ωB97M-V/C-PCM//B3LYP-D4 run on Si–Si bond breaking by HF attack on Si(SiH3)(OH)2-SiH3 in water (cluster model for Si), associative attack at 1 molar etchant, with 6 more water molecules included explicitly (remark: this method missed its lab check; in ωB97M-V/SMD it lies below a neighboring minimum, so is no barrier from that side) finished: Gibbs free energy of TS3 (H transfer) relative to the separated reactants at 25 °C = 56.8 kJ mol⁻¹
ωB97M-V/SMD//B3LYP-D4 run on Ta–O bond cleavage in TaO(OH)2-OTaO(OH)2 (a cluster model of Ta2O5) by HF2⁻ in aqueous solution, 1 M etchant, no further explicit water, pathway beginning with the metal binding the incoming group (remark: this method missed its lab check; no saddle was found, so a constrained structure stands in for it; includes the metal's uptake of water; the metal may hold too few waters; with so few waters the separated reactants lie too high, so the etchant seems too reactive; forms with a further bridge, which can be much lower, were left out) finished: relative Gibbs energy of TS3 (Ta-O scission, 25 °C, separated reactants = 0) = -63.5 kJ mol⁻¹